zinc blende AlAs in F-43m, no. 216, interstitial H, q = +1
functional: r²SCAN
Q_As (Bader, single atom at r = 1.5 Å from the defect centre): -1.06 e
Q_Al (Bader, single atom at r = 1.8 Å from the defect centre): 1.97 e
mean Bader charge on 3 Al atoms at 3.2 Å from the defect centre: 1.99 e
mean Bader charge on 3 As atoms at 3.2 Å from the defect centre: -1.98 e
mean Bader charge on 6 As atoms at 4.2 Å from the defect centre: -1.99 e
Q_Al (Bader, single atom at r = 4.2 Å from the defect centre): 2.00 e

α-cristobalite SiO2(101) with 4.9 single silanols per nm², reaction O-H* + Si2H6 → O-SiH2(SiH3)* + H2 (first ligand exchange), 1.63 nm² cell
functional: r2SCAN+rVV10
ZPE contribution to Ea (from the adsorbed state): -0.09 eV
ZPE contribution to the barrier height measured from the separated reactants: -0.06 eV
zero-point energy correction to the adsorption energy before reaction: 0.03 eV
reaction zero-point energy change ΔZPE (infinitely separated reactants to infinitely separated products): -0.15 eV

CH3CHO adsorbed on the (100) facet of RuAl with Al as the terminating layer
functional: detailed balance with unit sticking on optB88-vdW//rev-vdW-DF2
remark: the same calculation in rev-vdW-DF2 missed its lab check on binding energies
log10 of the thermal desorption rate constant k_des in s⁻¹ at 200 °C: -1.1
log10 of the thermal desorption rate constant k_des in s⁻¹ at 300 °C: 2.1
log10 of the thermal desorption rate constant k_des in s⁻¹ at 400 °C: 4.3

α-Al2O3, interstitial H neighboring interstitial H, charge -1, spin 1/2, about C1 symmetry, nucleus: Al with 6 O at 1.87 to 2.00 Å and 1 H at 1.91 Å, 1.91 Å from the atom with the most spin
functional: HSE06
remark: this charge is never the stable one; the isotropic part lacks core polarization
aluminum-27 A-tensor principal value closest to zero: -21.7 MHz
intermediate-magnitude principal component of A(²⁷Al): -31.4 MHz
²⁷Al principal hyperfine constant Aii (largest in magnitude): -31.4 MHz

the C54 TiSi2(001) / 4 atomic planes of W2N (fcc metal with ordered N in half of its octahedral holes)(001) / C54 TiSi2(001) junction, listed from the bottom up, matched at 7:8:7 surface cells, strained by up to 2.5%, each crystal's close-packed rows turned from the last one's by 14° then 14°, with a the shortest axis and c the longest
functional: r²SCAN
remark: an idealized interface; a layer is distorted or partly rebuilt
layer spacing where the lower TiSi2 slab meets W2N: 2.25 Å
closest Si-N approach between the lower TiSi2 and the W2N: 2.99 Å
closest Si-W approach between the lower TiSi2 and the W2N: 2.43 Å
closest Ti-N approach between the lower TiSi2 and the W2N: 2.22 Å
closest Ti-W approach between the lower TiSi2 and the W2N: 2.61 Å

wurtzite AlN with 4.17% B on the cation sublattice, (0001) film under -2% biaxial strain, one quasirandom Al46B2N48 supercell, lowest of the unconstrained polarization-reversal paths found, 48 f.u. reversed
functional: r2SCAN+rVV10
transition-state volume per cation: 20.11 Å3
axial ratio c/a of the saddle-point configuration: 1.685
calculated Eg (at the transition state): 4.74 eV

intermediate for Si-O bond breaking in wet etching of SiO2 by aqueous OH⁻ (cluster model Si(OSiH3)(OH)F-OSiH3), 3 further explicit waters, etchant at 1 mol/L, associative path; at this point: adduct
functional: ωB97M-V/SMD//B3LYP-D4
Si-O Wiberg bond order (bond to the leaving group): 0.65
IAO atomic charge at the Si centre: 1.90 e
charge of the departing O atom in the intrinsic atomic orbital basis: -1.01 e

N–Co pair (neutral atoms, isolated), for the lowest state found, signed by the polarity of the cobalt end
functional: scalar-relativistic r2SCAN
dipole moment at a separation of 0.9 Å: -1.47 D
dipole moment at a separation of 1 Å: -0.78 D
dipole moment at a separation of 1.1 Å: 0.04 D
dipole moment at a separation of 1.2 Å: 0.89 D
dipole moment at a separation of 1.3 Å: 1.69 D
dipole moment at a separation of 1.4 Å: 2.78 D

fragmentation of a free CoO molecule into atomic cobalt and the O⁻ anion upon electron capture
functional: CCSD(T)//ωB97X-D3(BJ)
remark: not checked against measurements; some of this molecule's thresholds have a large triples correction
thermochemical threshold at 0 K: 3.10 eV

Cu in Fm-3m, solute Ag on the (111) surface, unreconstructed, with the A step (close-packed, with a square microfacet), on the vicinal (557) surface with terraces 12.4 Å wide, one Ag per 7.6 Å of step, with Ag attached to the step as an adatom
functional: GGA-PBEsol
height relative to the unrelaxed step edge: 0.05 Å
lateral offset from the unrelaxed step edge toward the lower terrace: 2.20 Å
minimum Ag-Cu distance: 2.57 Å

reaction In(OAc)3(g) + e⁻ → In(OAc)2⁺(g) + OAc(g) + 2e⁻
functional: B2GP-PLYP-D3(BJ)//ωB97X-D3(BJ)
remark: not checked against measurements
thermochemical threshold at 0 K: 11.05 eV

H-precovered GaN(0001), reaction site excepted, reaction NH3(g) + CH3* → NH2* + CH4(g) (exchange with a surface group; the molecule's H atom bonds to the surface group's C atom, and the rest of the molecule stays on the surface) at a surface Ga atom, H-covered to 0.75 monolayer, next to an H-covered Ga, 1.05 nm² periodic surface cell
functional: r2SCAN+rVV10
remark: not checked against measurements
activation barrier relative to the adsorbed state: 1.50 eV
ETS − E(separated reactants): -0.47 eV
reverse barrier from the adsorbed products: 0.22 eV